Calculated properties

Task: estimate the SevenNet-l3i5 (machine-learned potential) result for ordered Ni₅AsTe₀.₅Se₁.₅ (#38) (remark: doubtful: it includes the strain energy of another functional's geometry).
Answer: enthalpy of mixing ΔH_mix from the I4/mmm end members Ni₅AsTe₂ and Ni₅AsSe₂ -1.492 meV atom⁻¹